Calculations on the reaction Zr(N(CH3)2)3(Cp)* → Zr(N(CH3)2)3* + (Cp)* on Al-terminated D023-ZrAl3(110) with harmonic transition-state theory on r2SCAN+rVV10//rev-vdW-DF2 (remark: the same calculation in rev-vdW-DF2 missed its lab check on barriers; only an estimate, as no saddle converged) yield a log10(kf/s⁻¹) at 200 °C of 1.0, a log10(kf/s⁻¹) at 300 °C of 3.3, a log10(kf/s⁻¹) at 400 °C of 4.9, a log10 of the reverse rate constant in s⁻¹ at 300 °C, per site at unit coverages of -4.3 and a common logarithm of the reaction probability per molecule striking the surface from the gas at 300 °C of -2.8.

With harmonic transition-state theory on RPBE//rev-vdW-DF2, we obtain for the reaction Ru(chd)(CO)3* → Ru(chd)(CO)2* + CO* on Al-terminated RuAl(100) precovered with 1.9 CH3CH(CH2)CH3 per nm² (1.61 nm² cell, chd: 1,3-cyclohexadiene) (remark: DFT didn't follow the whole path; may be too fast, as any rise to the separated fragments isn't counted; the reactant is unbound in this method, so this means little) a log10(kf/s⁻¹) at 200 °C of 4.7, a log10(kf/s⁻¹) at 300 °C of 6.1 and a log10(kf/s⁻¹) at 400 °C of 7.0.

With harmonic transition-state theory on RPBE//rev-vdW-DF2, we obtain for the reaction SiCl4* → SiCl3* + Cl* on Co/Si-terminated CoSi(100) precovered with 3.4 CO per nm² (1.17 nm² cell) (remark: DFT didn't follow the whole path; may be too fast, as any rise to the separated fragments isn't counted; the reactant is unbound in this method, so this means little) a log10(kf/s⁻¹) at 200 °C of 5.1, a log10(kf/s⁻¹) at 300 °C of 6.4 and a log10(kf/s⁻¹) at 400 °C of 7.3.

With harmonic transition-state theory on optB88-vdW//rev-vdW-DF2, we obtain for Al–N(CH₃)₂ bond scission in surface-bound Al(N(CH₃)₂)3, yielding Al(N(CH₃)₂)2* and N(CH₃)₂*, on Al/Ni-terminated NiAl(110) with a coadsorbed PF₃ layer of 3.7 per nm² (1.64 nm² surface supercell) (remark: the same calculation in rev-vdW-DF2 missed its lab check on clean surfaces' barriers; the layer rearranges into a higher form than its reference, and a lower one may exist; may be too fast, as any rise to the separated fragments isn't counted) a log10(kf/s⁻¹) at 200 °C of 3.5, a log10(kf/s⁻¹) at 300 °C of 5.2 and a log10(kf/s⁻¹) at 400 °C of 6.4.

With harmonic transition-state theory on rev-vdW-DF2, we obtain for hfac ligand stripping from aluminum in Al(hfac)* on Cu(111), with Al and hfac both remaining adsorbed (hfac: hexafluoroacetylacetonate) (remark: this method missed its lab check on barriers) a log10(kf/s⁻¹) at 200 °C of -8.9, a log10(kf/s⁻¹) at 300 °C of -4.8, a log10(kf/s⁻¹) at 400 °C of -2.1 and a log10 of the reverse rate constant in s⁻¹ at 300 °C, per site at unit coverages of 13.1.

With harmonic transition-state theory on rev-vdW-DF2, we obtain for H scission step AlH₃(N(CH₃)₃)* → AlH₂(N(CH₃)₃)* + H* on the Al termination of Ni₂Al₃(10-11) (remark: this method missed its lab check on barriers) a log10(kf/s⁻¹) at 200 °C of 9.1, a log10(kf/s⁻¹) at 300 °C of 9.9, a log10(kf/s⁻¹) at 400 °C of 10.5, a log10 of the reverse rate constant in s⁻¹ at 300 °C, per site at unit coverages of 9.9 and a common logarithm of the reaction probability per molecule striking the surface from the gas at 300 °C of 0.0.

With harmonic transition-state theory on r2SCAN+rVV10//rev-vdW-DF2, we obtain for the reaction Ru(CH2CHCHCH2)(PhEt)* → Ru(CH2CHCCH2)(PhEt)* + H* on Ru(10-15) precovered with 1.2 PhEt per nm² (1.69 nm² cell, PhEt: ethylbenzene) (remark: the same calculation in rev-vdW-DF2 missed its lab check on clean surfaces' barriers; an adsorbate's ring lies on the surface, and has nearly left its metal; may be too fast, as any rise to the separated fragments isn't counted) a log10(kf/s⁻¹) at 200 °C of 7.5, a log10(kf/s⁻¹) at 300 °C of 8.5 and a log10(kf/s⁻¹) at 400 °C of 9.3.

Calculations on the reaction TaCp(CO)4* → TaCp(CO)3* + CO* on N-terminated ε-TaN(10-11) with harmonic transition-state theory on RPBE//rev-vdW-DF2 yield a log10(kf/s⁻¹) at 200 °C of 10.3, a log10(kf/s⁻¹) at 300 °C of 11.0, a log10(kf/s⁻¹) at 400 °C of 11.4, a log10 of the reverse rate constant in s⁻¹ at 300 °C, per site at unit coverages of -1.6 and a common logarithm of the reaction probability per molecule striking the surface from the gas at 300 °C of 0.0.

With harmonic transition-state theory on rev-vdW-DF2, we obtain for the reaction Ni(CH2CHCH2)2* → Ni(CH2CHCH2)* + CH2CHCH2* on Ni/Si-terminated NiSi(111) precovered with 5.2 CH3 per nm² (1.16 nm² cell) (remark: this method missed its lab check on clean surfaces' barriers; the saddle has no imaginary mode on a rigid slab; the surface itself rearranges; the layer rearranges into a higher form than its reference, and a lower one may exist; getting through the layer probably has a higher barrier; the saddle is mainly another motion than the bond's breaking; may be too fast, as any rise to the separated fragments isn't counted) a log10(kf/s⁻¹) at 200 °C of 5.0, a log10(kf/s⁻¹) at 300 °C of 5.7, a log10(kf/s⁻¹) at 400 °C of 6.2 and a log10 of the reactive sticking coefficient at 300 °C, neglecting site blocking by the layer of -7.0.

With harmonic transition-state theory on rev-vdW-DF2, we obtain for the reaction Mo(CH2CHCH2)Cp(CO)2* → Mo(CH2CHCH2)Cp(CO)* + CO* on Mo(110) precovered with 4.6 NH per nm² (1.75 nm² cell) (remark: this method missed its lab check on clean surfaces' barriers; the barrier may be too high, as the path starts above the reactants' lowest state; may be too fast, as any rise to the separated fragments isn't counted) a log10(kf/s⁻¹) at 200 °C of 5.7, a log10(kf/s⁻¹) at 300 °C of 6.9, a log10(kf/s⁻¹) at 400 °C of 7.8 and a log10 of the reactive sticking coefficient at 300 °C, neglecting site blocking by the layer of 0.0.

Calculations on the reaction Al(C2H5)3* → Al(C2H5)2* + C2H5* on Al-terminated γ-TiAl(110) precovered with 6.6 C2H5 per nm² (1.37 nm² surface supercell) with harmonic transition-state theory on RPBE//rev-vdW-DF2 (remark: the surface itself rearranges; an adsorbed state may be short-lived; the barrier may be too high, as the path starts above the reactants' lowest state; the saddle has no imaginary mode on a rigid slab; the layer rearranges into a higher form than its reference, and a lower one may exist; may include a further rebuilding of the surface; may be too fast, as any rise to the separated fragments isn't counted; the reactant is unbound in this method, so this means little) yield a log10(kf/s⁻¹) at 200 °C of -46.4, a log10(kf/s⁻¹) at 300 °C of -36.7 and a log10(kf/s⁻¹) at 400 °C of -29.9.

With harmonic transition-state theory on RPBE//rev-vdW-DF2, we obtain for the reaction Sc(Me-amd)2* → Sc(Me-amd)* + Me-amd* on Sc/Si-terminated ScSi(010) (axes c < a < b) (Me-amd: N,N'-dimethylacetamidinate) (remark: the saddle has no imaginary mode on a rigid slab; the barrier may be too low, as DFT didn't follow the whole path; the saddle is mainly another motion than the bond's breaking) a log10(kf/s⁻¹) at 200 °C of -14.4, a log10(kf/s⁻¹) at 300 °C of -9.7, a log10(kf/s⁻¹) at 400 °C of -6.4 and a log10 of the reverse rate constant in s⁻¹ at 300 °C, per site at unit coverages of -2.9.